compound, system, method, remark, "dTS(H–Br), reacting atoms [Å]", "dTS(Mo–O), reacting atoms [Å]", "dTS(O–H), reacting atoms [Å]", "dTS(Mo–Br), reacting atoms [Å]"
amorphous Al2O3 film surface with an areal OH density of 7.2/nm², "reaction O-H* + MoO2Br2 → O-MoO2Br* + HBr at a full inhibitor layer of bis(dimethylamino)dimethylsilane (bound by SiMe2(NMe2)2 + H* → SiC4H12N* + C2H7N; 1.8 per nm²), less one molecule per cell,, 1.11 nm² periodic slab model", r²SCAN+rVV10, one patch of a glass that a learned potential made; the slab has a lower form, 1.74, 1.90, 1.15, 3.30